When Pt2CuZn8 [Immm] is calculated with r²SCAN, the electrons per atom (filled shells, Pt 5d) is 9.4, the band centre from the Fermi level (filled shells, Pt 5d) is -3.68 eV, the electrons per atom (filled shells, Cu 3d) is 9.8, the band centre from the Fermi level (filled shells, Cu 3d) is -3.44 eV, the electrons per atom (filled shells, Zn 3d) is 10 and the band centre from the Fermi level (filled shells, Zn 3d) is -7.62 eV. When Sr₄RhNbO₈ [Cmmm, No. 65] is calculated with r²SCAN, the electrons per atom (filled shells, Rh 4d) is 7.2, the band centre from the valence band top (filled shells, Rh 4d) is -2.54 eV, the electrons per atom (filled shells, Nb 4d) is 2.7, the band centre from the valence band top (filled shells, Nb 4d) is -5.20 eV, the electrons per atom (filled shells, O 2p) is 5.1 and the band centre from the valence band top (filled shells, O 2p) is -3.41 eV. We ran r²SCAN on PbHgTeO₆ [P-31c, No. 163] and found that its electrons per atom (filled shells, Pb 6s) is 0.9, its band centre from the valence band top (filled shells, Pb 6s) is -7.16 eV, its electrons per atom (filled shells, Pb 6p) is 0.9, its band centre from the valence band top (filled shells, Pb 6p) is -3.65 eV, its electrons per atom (filled shells, Hg 5d) is 9.9 and its band centre from the valence band top (filled shells, Hg 5d) is -4.43 eV. When Mg₅IrPd₄ [P4/mmm, No. 123] is calculated with r²SCAN, the electrons per atom (filled shells, Ir 5d) is 8.7, the band centre from the Fermi level (filled shells, Ir 5d) is -2.04 eV, the electrons per atom (filled shells, Pd 4d) is 9.7 and the band centre from the Fermi level (filled shells, Pd 4d) is -3.22 eV.